At the PBEsol + spin-orbit coupling level, BiPtTe [P213] shows an unscreened plasma energy ħω_pl of 3.7 eV, an rms electron speed at E_F of 0.50 ×10⁶ m/s, an electron–phonon coupling-weighted log-average phonon energy ħω_log of 8.0 meV, a ħω̄_2 of 10 meV, a product λ⟨ω²⟩ of electron-phonon coupling strength and mean-square phonon energy of 62 meV² and an energy below which phonons contribute 50% of the EPC constant λ of 7.4 meV.

According to r2SCAN, BaNbSbO6 [P-31c] (T = 300 K) has an ω at 50% κ_ph accumulation (100 nm grains) of 65 cm^-1 and an ω at 90% κ_ph accumulation (100 nm grains) of 277 cm^-1.